Simulation summary

* gas-phase reaction ZnCl(NiPr2) → ZnHCl + iPrN=CMe2: PBE0-D3(BJ) (remark: not checked against measurements) activation enthalpy at 298 K (one step) 163.3 kJ/mol, activation entropy at 298 K and 1 bar (one step) -14 J/(mol K)
* gas-phase reaction SnMe3(NEtMe) → SnHMe3 + MeN=CHMe: CCSD(T)//PBE0-D3(BJ) (remark: not checked against measurements) activation enthalpy at 298 K (one step) 245.9 kJ/mol
* protonolysis reaction SiHCl<sub>3</sub>(g) + HCl(g) → SiCl<sub>4</sub>(g) + H<sub>2</sub>(g): PBE0-D3(BJ)//ωB97X-D3(BJ) (remark: the same calculation in ωB97M-V missed its lab check on activation energies) activation enthalpy at 298 K (from separated reactants, singlet path) 158.5 kJ/mol
* gas-phase ligand exchange MoH2Cp2 + Al(CH3)2Cl → MoHCp2Cl + AlH(CH3)2: r2SCAN-D4//ωB97X-D3(BJ) (remark: not checked against measurements; the saddle lies below the separated products) activation enthalpy at 298 K (from separated reactants, singlet path) 85.7 kJ/mol
* the gas-phase reaction SiH2Br2 → SiBr2 + H2: ωB97M-V//PBE0-D3(BJ) (remark: this method missed its lab check) activation enthalpy at 298 K (one step) 289.9 kJ/mol, Gibbs energy of activation at 298 K and 1 bar (one step) 288 kJ/mol, Gibbs energy of activation at 500 K and 1 bar (one step) 287 kJ/mol, Gibbs energy of activation at 700 K and 1 bar (one step) 285 kJ/mol
* gas-phase reaction SbI3 + H2O → SbI2(OH) + HI: r2SCAN-D4//PBE0-D3(BJ) (remark: not checked against measurements; the saddle lies below the separated products; the barrier from the reactants' complex may be much higher) activation enthalpy at 298 K (one step, from separated reactants) 50.8 kJ/mol
* the gas-phase oxidative addition RhCl(CO) + H2O → RhH(OH)Cl(CO): PBE0-D3(BJ)//ωB97X-D3(BJ) (remark: the same calculation in ωB97M-V missed its lab check on activation energies) activation enthalpy at 298 K (from separated reactants, singlet path) 43.6 kJ/mol
* protonolysis reaction MoF<sub>5</sub>(g) + HI(g) → MoF<sub>4</sub>I(g) + HF(g): PW6B95-D3(BJ)//ωB97X-D3(BJ) (remark: the same calculation in ωB97M-V missed its lab check on activation energies) activation enthalpy at 298 K (from separated reactants, doublet path) 11.1 kJ/mol
* the gas-phase reaction Cu(dmap)2 + HF → CuF(dmap) + Hdmap, dmap: 1-dimethylamino-2-propoxo: r2SCAN-D4//PBE0-D3(BJ) (remark: not checked against measurements; the saddle lies below the separated products; the reactants first form a complex; the barrier from the reactants' complex may be much higher) activation enthalpy at 298 K (one step, from separated reactants) -62.4 kJ/mol
* gas-phase reaction Rh(iPr-amd)(CO)2 + H2 → RhH(CO)2 + HiPr-amd, iPr-amd: N,N'-diisopropylacetamidinato: PBE0-D3(BJ) (remark: not checked against measurements; the saddle lies below the separated products; oxidative addition wasn't searched) activation enthalpy at 298 K (one step, from separated reactants) 75.4 kJ/mol, activation entropy at 298 K and 1 bar (one step, from separated reactants) -130 J/(mol K)
* the gas-phase oxidative addition IrCl(CO)2 + SiH2Cl2 → Ir(SiH2Cl)Cl2(CO)2: CCSD(T)//ωB97X-D3(BJ) (remark: the same calculation in ωB97M-V missed its lab check on activation energies; its basis overbinds saddles with such heavy atoms, so the barrier is probably too low) activation enthalpy at 298 K (from separated reactants, singlet path) -30.3 kJ/mol
* the gas-phase reaction ZnMe(NEtMe) → ZnMe(NHMe) + C2H4: ωB97M-V//PBE0-D3(BJ) (remark: not checked against measurements) activation enthalpy at 298 K (one step) 265.6 kJ/mol, Gibbs energy of activation at 298 K and 1 bar (one step) 265 kJ/mol, Gibbs energy of activation at 500 K and 1 bar (one step) 265 kJ/mol, Gibbs energy of activation at 700 K and 1 bar (one step) 265 kJ/mol
* gas-phase reaction Al(N(CH3)2)2(MeCp) → AlH(N(CH3)2)2 + cyclo[C(CH2)CHCHCHCH]: RPBE//PBE0-D3(BJ) (remark: the same calculation in ωB97M-V missed its lab check on main-group barriers; a bond opens before this saddle, over an unknown barrier) activation enthalpy at 298 K (one step) 172.8 kJ/mol
* gas-phase insertion WH2Cp2 + SiCl2 → WH(SiHCl2)Cp2: PBE0-D3(BJ)//ωB97X-D3(BJ) (remark: the same calculation in ωB97M-V missed its lab check on activation energies) activation enthalpy at 298 K (from separated reactants, singlet path) 11.0 kJ/mol
* protonolysis reaction SiHCl<sub>3</sub>(g) + (CH<sub>3</sub>)<sub>3</sub>CNH<sub>2</sub>(g) → SiCl<sub>3</sub>NHC(CH<sub>3</sub>)<sub>3</sub>(g) + H<sub>2</sub>(g): r2SCAN-D4//ωB97X-D3(BJ) (remark: the same calculation in ωB97M-V missed its lab check on activation energies) activation enthalpy at 298 K (from separated reactants, singlet path) 124.7 kJ/mol
* the gas-phase reaction WBr4 + SiH4 → WHBr3 + SiH3Br: ωB97M-V//PBE0-D3(BJ) (remark: not checked against measurements; oxidative addition wasn't searched) activation enthalpy at 298 K (one step, from separated reactants) 77.7 kJ/mol, Gibbs energy of activation at 298 K and 1 bar (one step, from separated reactants) 118 kJ/mol, Gibbs energy of activation at 500 K and 1 bar (one step, from separated reactants) 145 kJ/mol, Gibbs energy of activation at 700 K and 1 bar (one step, from separated reactants) 171 kJ/mol
* gas-phase reaction Al(OtBu)3 + H2O → Al(OH)(OtBu)2 + tBuOH: CCSD(T)//PBE0-D3(BJ) (remark: not checked against measurements; the saddle lies below the separated products; the reactants first form a complex; the barrier from the reactants' complex may be much higher) activation enthalpy at 298 K (one step, from separated reactants) -59.5 kJ/mol
* gas-phase reaction ScEt3 + NH3 → ScEt2(NH2) + C2H6: CCSD(T)//PBE0-D3(BJ) (remark: not checked against measurements; the reactants first form a complex; the barrier from the reactants' complex may be much higher) activation enthalpy at 298 K (one step, from separated reactants) -48.2 kJ/mol
* reaction of TiBr<sub>4</sub> with Si<sub>2</sub>H<sub>6</sub> to form Ti(SiH<sub>3</sub>)Br<sub>3</sub> and SiH<sub>3</sub>Br in the gas phase: r2SCAN-D4//ωB97X-D3(BJ) (remark: not checked against measurements) activation enthalpy at 298 K (from separated reactants, singlet path) 166.1 kJ/mol
* gas-phase reaction Sn(OMe)4 + H2O → Sn(OH)(OMe)3 + MeOH: PBE0-D3(BJ) (remark: not checked against measurements; the saddle lies below the separated products; the reactants first form a complex; the barrier from the reactants' complex may be much higher) activation enthalpy at 298 K (one step, from separated reactants) -19.9 kJ/mol, activation entropy at 298 K and 1 bar (one step, from separated reactants) -162 J/(mol K)
* gas-phase reaction HF + Si(NH2)4 → NH3 + SiF(NH2)3, second reactant: a molecular model of an amino group; surface modeled: silicon nitride: PW6B95-D3(BJ)//ωB97X-D3(BJ) (remark: not checked against measurements; part of the path wasn't followed, so the barrier may be higher) activation enthalpy at 298 K (from separated reactants, singlet path) -1.3 kJ/mol
* vapor-phase SiH<sub>2</sub>Cl<sub>2</sub> addition to MoO<sub>2</sub>Cl<sub>2</sub> producing MoO(SiH<sub>2</sub>ClO)Cl<sub>3</sub>: PW6B95-D3(BJ)//ωB97X-D3(BJ) (remark: not checked against measurements) activation enthalpy at 298 K (from separated reactants, singlet path) 63.7 kJ/mol
* gas-phase reaction Pt(acac)2 + HF → PtF(acac) + Hacac, acac: acetylacetonato: PBE0-D3(BJ) (remark: not checked against measurements; the saddle lies below the separated products; a lower saddle may have been missed; the barrier from the reactants' complex may be much higher) activation enthalpy at 298 K (one step, from separated reactants) 102.9 kJ/mol, activation entropy at 298 K and 1 bar (one step, from separated reactants) -123 J/(mol K)
* gas-phase reaction MoOF4 + cyclo[OSiH2OSiH2OSiH2] → MoO(OSiH2OSiH2OSiH2F)F3, second reactant: a molecular model of a siloxane ring of three Si; surface modeled: silica: ωB97M-V//ωB97X-D3(BJ) (ωB97X-V for some structures) (remark: not checked against measurements) activation enthalpy at 298 K (from separated reactants, singlet path) 17.4 kJ/mol